{"compound": "CrB-type CaSi", "system": "(001) surface, 7.7 Å film", "method": "DFT (PBEsol)", "density of states within about 0.2 eV of the Fermi level [states/eV per atom]": 0.493}